Calculated properties

Q: What does DFT-HSE06 give for the (001) surface of ScHfNi (Pnma) (3.8 Å film)?
A: The vacuum work function is 2.71 eV.

Task: estimate the DFT-r2SCAN result for neutral Sn_Ni (next to 6 Sn and 3 Y) in SnNiY (P31m) (27-atom supercell).
Answer: mean radial shift ⟨Δr⟩ of the defect's first neighbours (negative if inward) 0.146 Å and largest host-atom relaxation distance 0.234 Å

Q: What does SOGGA give for La2IrAu3Al4 (C222)?
A: The D(E) averaged from about 0.4 eV below to about 0.4 eV above E_F is 0.583 states/eV per atom.

Task: estimate the DFT-r2SCAN result for neutral V_H (1-fold site) in MnK3H5 (I4/mcm) (36-atom supercell) (remark: not the ground state).
Answer: calculated widest gap in the density of states around E_F 1.464 eV and calculated E_gap (HOMO-LUMO) 0.959 eV

Task: estimate the HISS result for a (110) slab of V2Y2O7 (C2/m) (thickness t = 10.7 Å).
Answer: largest atomic spin magnetic moment 1.472 μB

Task: estimate the WC result for a (110) slab of AgTi2Zr3 (P4/mmm) (thickness t = 6.5 Å) (remark: doubtful: it includes the strain energy of another functional's geometry).
Answer: surface energy 1.72 J/m²

Q: What does DFT-r2SCAN give for Al2Co (P4/mmm)?
A: The D(E) averaged from about 0.4 eV below to about 0.4 eV above E_F is 0.394 states/eV per atom.

Q: What does DFT-r2SCAN give for SnPd2 (P-62m)?
A: The cell volume per atom is 17.0 Å³/atom.

Task: estimate the mBEEF result for Ir2Nb2Ca (I4/mmm).
Answer: D(E) averaged from about 0.4 eV below to about 0.4 eV above E_F 0.496 states/eV per atom

Q: What does DFT-r2SCAN give for Tl2PdCl3Br (Amm2)?
A: The calculated widest gap in the density of states around E_F is 1.198 eV and the calculated E_gap (HOMO-LUMO) is 1.081 eV.

Task: estimate the rMS-RPBEl result for SnCoGe (F-43m) (remark: doubtful: it includes the strain energy of another functional's geometry).
Answer: formation energy from the elements -0.09 eV per atom

Q: What does DFT-HSE06 give for GaZn7Ag4Mg4 (Immm) (pair in the middle configuration)?
A: The D(E) averaged from about 0.4 eV below to about 0.4 eV above E_F is 0.248 states/eV per atom.